- CuInTe2 (P41212), (101) surface: r2SCAN+rVV10 (remark: may be polar) γ<sub>surf</sub> 0.44 J m-2